DFT results

Crystal	System	Method	Remark	Shortest Si–Ge bond length [Å]	Longest Si–Ge bond length [Å]	r(Si_surf–N_ads) [Å]
clean p(2×2)-reconstructed Si0.5Ge0.5(100) surface with asymmetric dimers	surface Si atom (bonded to 3 Ge, and to N of the adsorbate; 0.4 Å below the adsorbate-free surface's top heavy atom) beside intact adsorbed HfCp(NMe2)3, adsorbed at a surface density of 0.82 × 10¹⁴ per cm²	r²SCAN+rVV10	one random arrangement of the alloy; partly dissociated, with a bond stretched by over 18%; at best metastable, as a reacted form is lower	2.39	2.50	1.87